First-principles data

formula; space group; functional; result
tetragonal ZrIr2; I41/amd; r²SCAN; "unscreened plasma frequency 4.87 eV; rms Fermi velocity ⟨v_F²⟩^(1/2) 5.37 ×10⁵ m/s; product of electrical resistivity ρ and carrier mean free path λ 11.5 ×10⁻¹⁶ Ω m²; minimum plasma frequency 2.79 eV; maximum plasma frequency 5.63 eV; ρλ product along the best axis 8.59 ×10⁻¹⁶ Ω m²"
cubic PuPt5; F-43m; r²SCAN; "real dielectric function ε1(633 nm) -6.4; ε″(633 nm) 25"
monoclinic Ba3BiRuIrO9; Cc; r²SCAN; "Ru 4d orbital occupancy per atom 5.6; band center ε_4d − E_VBM of occupied Ru states -4.81 eV; Ir 5d orbital occupancy per atom 6.6; band center ε_5d − E_VBM of occupied Ir states -3.62 eV; O 2p orbital occupancy per atom 5.0; band center ε_2p − E_VBM of occupied O states -3.54 eV"
RhGa; P213; r²SCAN; "Rh 4d projected DOS at the Fermi level (states/eV per Rh atom) 0.28; Ga 4s projected DOS at the Fermi level (states/eV per Ga atom) 0.011; Ga 4p projected DOS at the Fermi level (states/eV per Ga atom) 0.11"
tetragonal Zr2TaAl2; P4/mbm; r²SCAN; "unscreened plasma frequency 2.61 eV; rms Fermi velocity ⟨v_F²⟩^(1/2) 2.63 ×10⁵ m/s; product of electrical resistivity ρ and carrier mean free path λ 20.4 ×10⁻¹⁶ Ω m²; minimum plasma frequency 2.48 eV; maximum plasma frequency 2.86 eV; ρλ product along the best axis 17.8 ×10⁻¹⁶ Ω m²"
orthorhombic NbPt2; Immm; r²SCAN; "Nb 4d projected DOS at the Fermi level (states/eV per Nb atom) 0.80; Pt 5d projected DOS at the Fermi level (states/eV per Pt atom) 0.28"
trigonal NaU(SO4)2·H2O; P3221; r²SCAN+U; "sodium electric field gradient (Vzz) -0.69 ×10²¹ V/m²; EFG asymmetry (Na) 0.02; Na NQCC (absolute value) 1.74 MHz; maximum sodium nuclear quadrupole resonance (NQR) frequency 0.872 MHz; hydrogen electric field gradient (Vzz) 4.14 ×10²¹ V/m²; EFG asymmetry (H) 0.12"
La3Co2Si2N3; I4/mmm; r²SCAN; heat of formation -1.21 eV atom⁻¹
rhombohedral BaSrPdZn; R3m; r²SCAN+rVV10; calculated band gap 0.00 eV
monoclinic KCdSbSe3; P21/m; r²SCAN+rVV10; V/N 30.3 Å³/atom
tetragonal KZn4As2P; P4/mmm; r²SCAN; "basal-plane hole effective mass 0.38 m0; effective mass of holes in the c direction 20 m0"
tetragonal ScRh2In; P4/mmm; r²SCAN; "Sc 3d projected DOS at the Fermi level (states/eV per Sc atom) 0.077; Rh 4d projected DOS at the Fermi level (states/eV per Rh atom) 0.084; In 5s projected DOS at the Fermi level (states/eV per In atom) 0.022; In 5p projected DOS at the Fermi level (states/eV per In atom) 0.13"
alpha-Bi2O3; P21/c; r²SCAN shifted to the HSE06 gap + spin-orbit coupling; "direct-transition absorption onset at α = 1 × 10⁴ cm⁻¹ 3.25 eV; calculated onset energy in excess of the band gap Eg 0.16 eV; direct-transition absorption onset at α = 10 × 10⁴ cm⁻¹ 3.52 eV; direct absorption coefficient at 589 nm 0.00 per μm; maximum theoretical PV efficiency for a 0.5-micrometer-thick absorber (direct absorption only) 2.3 %"
InGa4Sb5; R3m; r²SCAN+rVV10; B0 53 GPa
orthorhombic NH4H2PO2; Cmme; r²SCAN+rVV10; "O 2p orbital occupancy per atom 5.0; band center ε_2p − E_VBM of occupied O states -2.05 eV"
trigonal Co2IrSb6; P-31m; r²SCAN; "Sb 5p orbital occupancy per atom 3.2; EF-referenced center of mass of the occupied Sb 5p partial DOS -3.05 eV"
trigonal TlAgCeCl6; P-31c; r²SCAN+rVV10; heat of formation -1.68 eV atom⁻¹
tetragonal NbNi15Al4; P4/mmm; r²SCAN; "Bader volume averaged over Nb sites 11.8 Å3; Bader volume averaged over Ni sites 12.7 Å3; Bader volume averaged over Al sites 5.1 Å3"
tetragonal Pd7InGe2; I4/mmm; r²SCAN; absorptive part ε2 of the interband dielectric function averaged from 800 to 2500 nm 37
triclinic Y4NiCr3O12; P-1; r²SCAN+U; "opposite-spin valence band edge below the VBM 0.16 eV; opposite-spin conduction band edge above the CBM 1.57 eV"
tetragonal Mn2Ni9Ga; P4/mmm; r²SCAN; "Mn 3d orbital occupancy per atom 5.7; EF-referenced center of mass of the occupied Mn 3d partial DOS -2.58 eV; Ni 3d orbital occupancy per atom 8.8; EF-referenced center of mass of the occupied Ni 3d partial DOS -2.10 eV; Ga 4s orbital occupancy per atom 1.3; EF-referenced center of mass of the occupied Ga 4s partial DOS -7.56 eV"
hexagonal Mg2ZnBN3; P63/mmc; r²SCAN; "electron density-of-states effective mass 0.27 m0; conduction band effective density of states Nc at 300 K 3.5e+18 cm^-3; gap to the next-higher conduction band 0.44 eV; effective mass of holes 0.80 m0; valence band DOS mass 2.6 m0; effective density of states for holes at T = 300 K 1.1e+20 cm^-3"
trigonal Co2AlSi2; P-3m1; r²SCAN; density of states at the Fermi level 0.28 per eV per atom
trigonal Sr3P2S8; P-3m1; r²SCAN shifted to the HSE06 gap; "ordinary refractive index at 589 nm 2.29; refractive index along the c axis at 589 nm 2.33"